Q: What does rev-vdW-DF2 give for the band of the bend of OH bonded to Si and Ta (mixed with the Si-O stretch of OH bonded to Si and Ta; motion of the slab's own bonds; one mode per cell) at the reacting site before the step Ta-O-H* + HfCl4 → Ta-O-HfCl3* + HCl (earlier: TaCl5 binds at O-H and loses Cl as HCl, then H2O replaces the grafted group's Cl with OH, releasing HCl (four times)) on hydroxylated (101) face of α-cristobalite SiO$_2$ with 4.9 OH nm⁻² present as single silanols (cell area 1.6 nm²) (remark: not checked against measurements)?
A: The IR band intensity per simulation cell (electric field along the surface normal) is 18 km/mol.